formula & system & method & remark & O K-edge XANES peak height (absolute cross section, peak 1 of 5) [Mb] & σ$_{abs}$ at O K-edge peak 2 of 5 [Mb] & O K-edge XANES intensity at the top of peak 3 of 5 (as a cross section) [Mb] & O K-edge absorption cross section at the 4th of 5 peaks [Mb] & O K-edge absorption cross section at the 5th of 5 peaks [Mb] \\
\hline
a-InGaZnO$_{4}$ & O atom (neighbours Ga at 1.85 Å (which has 4 O), In at 2.19 Å (6 O), In at 2.23 Å (6 O), In at 2.63 Å (6 O); 3.93 Å from the defect) at an O vacancy (charge +2; the missing O was bonded to 2 Ga and 1 Zn; nearest metals Ga at 2.3 Å, Zn at 2.4 Å, Ga at 2.4 Å, Ga at 3.1 Å and In at 3.5 Å), 1 eV smearing, energy calibration from the experimental ZnO peak position & r2SCAN with a full core hole & not checked against measurements; a learned potential made the glass & 1.23 & 0.78 & 0.81 & 0.48 & 0.37 \\